First-principles data

Calculations on a neutral vacant Ti site (site 1 of 3) in HfW₂Ti₅C₈ [#12] (supercell size: 32 atoms) with DFT-PBE yield an electronic DOS in a window of about ±0.4 eV centered on the Fermi energy of 0.294 states/eV per atom.
Calculations on a Ni dopant on a Cr site (site 1 of 2) in ZrTi₂Cr₂N₅ [#160] (on 1 of 8 sublattice sites) with DFT-PBEsol yield an electronic DOS in a window of about ±0.4 eV centered on the Fermi energy of 0.511 states/eV per atom and a maximum atom-resolved spin moment of 2.042 μ_B.
Calculations on B20 NiSi [P213] with DFT (LDA) yield an electronic DOS in a window of about ±0.4 eV centered on the Fermi energy of 0.344 states/eV per atom.
Calculations on a Ge dopant on an Al site in ZnAl₂ [#71] (on 1 of 18 sublattice sites) with RPBE yield an electronic DOS in a window of about ±0.4 eV centered on the Fermi energy of 0.338 states/eV per atom.
With DFT-PBE, we obtain for CdZn [#221] an electronic DOS in a window of about ±0.4 eV centered on the Fermi energy of 0.343 states/eV per atom.
Calculations on a neutral Ti-on-Hf antisite in HfTiN [Cmmm] (24-atom cell) with r²SCAN+SOC yield an electronic DOS in a window of about ±0.4 eV centered on the Fermi energy of 0.447 states/eV per atom.
With PBE+D3(BJ), we obtain for P substituting for Se (site 3 of 4) in WMo2ReSe8 [Imm2] (12.5% P) (remark: doubtful: the average over energy may be far from the value at the Fermi level itself, and can even change the other way) an electronic DOS in a window of about ±0.4 eV centered on the Fermi energy of 0.304 states/eV per atom.
Calculations on simple cubic As with DFT-r2SCAN yield an electronic DOS in a window of about ±0.4 eV centered on the Fermi energy of 0.407 states/eV per atom.
With r²SCAN+rVV10, we obtain for a Ru dopant on a Ta site (site 4 of 4) in Ta₅NbN₆ [#8] (on 1 of 10 sublattice sites) an electronic DOS in a window of about ±0.4 eV centered on the Fermi energy of 0.218 states/eV per atom.
With DFT-r2SCAN, we obtain for Mo substituting for Fe in Co4Al3Fe [Im-3m] (1 in 4) an electronic DOS in a window of about ±0.4 eV centered on the Fermi energy of 0.329 states/eV per atom, a DOS spin polarization near EF of 49.75 %, a total magnetization of the cell of 18.03 μ_B and a maximum atom-resolved spin moment of 2.905 μ_B.
With DFT-PBEsol, we obtain for TiV₇Al₄C₄ [#6] an electronic DOS in a window of about ±0.4 eV centered on the Fermi energy of 0.518 states/eV per atom.
With r²SCAN+D4, we obtain for a neutral vacant B site in EuB₆ [#221] (supercell size: 28 atoms) (remark: doubtful) an electronic DOS in a window of about ±0.4 eV centered on the Fermi energy of 0.398 states/eV per atom and a DOS spin polarization near EF of 68.01 %.
Calculations on a Ru dopant on a Fe site in filled skutterudite LaFe₄Sb₁₂ (25% Ru doping) with DFT-PBE (remark: doubtful) yield an electronic DOS in a window of about ±0.4 eV centered on the Fermi energy of 0.349 states/eV per atom and a DOS spin polarization near EF of -10.13 %.
With DFT-PBEsol, we obtain for a neutral Fe vacancy in Fe2Ni [Immm] (27-atom cell) an electronic DOS in a window of about ±0.4 eV centered on the Fermi energy of 1.022 states/eV per atom, a DOS spin polarization near EF of -40.18 %, a total magnetization of the cell of 50.19 μ_B and a maximum atom-resolved spin moment of 2.665 μ_B.
With revPBE, we obtain for Ta substituting for Zr in rock-salt ZrC [Fm-3m] (1 in 16) an electronic DOS in a window of about ±0.4 eV centered on the Fermi energy of 0.169 states/eV per atom.
Calculations on NbSiC₂ [#186] with DFT-PBEsol yield an electronic DOS in a window of about ±0.4 eV centered on the Fermi energy of 0.380 states/eV per atom.